DFT results

At the SevenNet-0 (machine-learned potential) level, BaBi4Mg4Yb in C2/m shows a volume per atom of 33.0 Å³/atom.